DFT results

| formula | symmetry | functional | Tc with μ* = 0.10 [K] | Tc with μ* = 0.16 [K] |
|---|---|---|---|---|
| strontium iridium germanide SrIrGe₃ | I4mm | r2SCAN | 0.85 | 0.15 |
| strontium palladium phosphide SrPd₄P₂ | P4₂/mnm | r2SCAN | 0.94 | 0.20 |
| rock-salt ScBi | Fm-3m | PBEsol with spin–orbit coupling | 0.00 | 0.00 |
| scandium platinum germanide ScPtGe | Pnma | PBEsol with spin–orbit coupling | 0.87 | 0.17 |
| Y-Au-Sn compound YAuSn | P6₃mc | PBEsol with spin–orbit coupling | 0.00 | 0.00 |
| beta-MoNi₄ | - | r2SCAN | 0.17 | 0.00 |
| Sc2AsTe | P63/mmc | r2SCAN | 0.00 | 0.00 |
| Y3GaN | Pm-3m | r2SCAN | 0.00 | 0.00 |
| Ti2NbC | C2/m | r2SCAN | 5.2 | 2.6 |
| Ta2Te3 | C2/m | r2SCAN | 1.0 | 0.27 |
| dihafnium sulfide (Hf₂S) | P3̄m1 | r2SCAN | 0.00 | 0.00 |
| indium niobium sulfide InNbS₂ | P6̄m2 | r2SCAN | 3.3 | 1.6 |